Simulation summary

Formula & Method & Remark & Electron barrier [eV] & Hole barrier [eV] & observed \\
\hline
Ge(111) with a Ni$_{2}$Si overlayer & r2SCAN with HSE06 band edges & - & 0.543 & 0.110 & - \\
tetragonal BaNb$_{4}$O$_{6}$(001) on a cubic CaO(100) substrate & r2SCAN+rVV10 with HSE06 band edges & this method failed a lab check: a barrier's change between two metals on one substrate & 2.37 & 2.95 & - \\
fluorite-type PrH$_{2}$(110) on a hexagonal AlN(11$\bar{2}$0) substrate, lattice match 2 & r2SCAN+rVV10 with HSE06 band edges & this method failed a lab check: a barrier's change between two metals on one substrate; 4f levels left out & 2.44 & 3.21 & - \\
Fd-3m LiZn(111) on Fm-3m CdF2(110), fit 2 & r2SCAN+rVV10 with HSE06 band edges & this method failed a lab check: a barrier's change between two metals on one substrate & 0.0501 & 5.17 & - \\
cubic LaZn(110) on a rhombohedral Cs$_{2}$O(0001) substrate & r2SCAN+rVV10 with HSE06 band edges & this method failed a lab check: a barrier's change between two metals on one substrate & 1.67 & 0.595 & - \\
face-centered cubic Ag(100) on an orthorhombic YF$_{3}$(010) substrate & r2SCAN+rVV10 with HSE06 band edges & this method failed a lab check: a barrier's change between two metals on one substrate & 3.46 & 6.86 & - \\
cubic ScAl$_{3}$(111) on a hexagonal Si$_{3}$N$_{4}$(10$\bar{1}$0) substrate & r2SCAN+rVV10 with HSE06 band edges & this method failed a lab check: a barrier's change between two metals on one substrate & 3.12 & 2.67 & - \\
tetragonal TiAl$_{3}$(001) on an orthorhombic BaB$_{2}$Se$_{6}$(001) substrate & r2SCAN+rVV10 with HSE06 band edges & this method failed a lab check: a barrier's change between two metals on one substrate & 1.03 & 1.56 & - \\
cubic Laves phase ZrW$_{2}$(110) on a cubic ZnS(110) substrate & r2SCAN+rVV10 with HSE06 band edges & this method failed a lab check: a barrier's change between two metals on one substrate & 0.837 & 2.57 & - \\
cubic TiN(100) on a cubic BN(100) substrate, lattice match 2 & r2SCAN+rVV10 with HSE06 band edges & this method failed a lab check: a barrier's change between two metals on one substrate & 2.41 & 3.38 & - \\
V5Si3 on Ge(001) & r2SCAN with HSE06 band edges & - & 0.565 & 0.0872 & - \\
AlP(001) with a Ti overlayer & r2SCAN with HSE06 band edges & this method failed a lab check: a barrier's change between two contacts on one III–V crystal; this method failed a lab check: a barrier's change between two nitrides or other such compounds on Si or Ge & 0.423 & 1.83 & - \\
tetragonal Zr$_{5}$Te$_{4}$(110) on a hexagonal GaN(11$\bar{2}$0) substrate & r2SCAN+rVV10 with HSE06 band edges & this method failed a lab check: a barrier's change between two metals on one substrate & 0.992 & 2.21 & - \\
fluorite-type PrH$_{2}$(111) on a cubic CaS(100) substrate & r2SCAN+rVV10 with HSE06 band edges & this method failed a lab check: a barrier's change between two metals on one substrate; 4f levels left out & 0.119 & 3.28 & - \\
monolayer MoSSe (S side down) on Y(0001) & r2SCAN+rVV10 with HSE06 band edges & the sheet didn't stay whole; this method failed a lab check: a barrier's change between two contacts, against spectra & 0.522 & 1.42 & - \\
fcc Au(111) on a hexagonal Si$_{3}$N$_{4}$(10$\bar{1}$0) substrate & r2SCAN+rVV10 with HSE06 band edges & this method failed a lab check: a barrier's change between two metals on one substrate & 4.39 & 1.40 & Au on Si3N4 (amorphous): Schottky barrier for holes 1.5 eV (film) \\